First-principles data

compound & space group & case & method & remark & result \\
\hline
TiRu6Si5 & Cmmm & - & WC & - & calculated VBM–CBM gap 0.0 eV \\
BaNa2SiS3Se & P1 & - & DFT (LDA) & - & calculated VBM–CBM gap 2.6 eV \\
CsMgNaPb & Ama2, #40 & +1.5% axial strain in the [001] direction & DFT-HSE06 & doubtful: the average over energy may be far from the value at the Fermi level itself, and can even change the other way & DOS within ~0.2 eV of E$_F$ 0.208 states/eV per atom \\
Ni$_5$PdPt$_4$ & P4/mmm, #123 & - & OFR2 & - & magnetic moment 0.5 μB/atom \\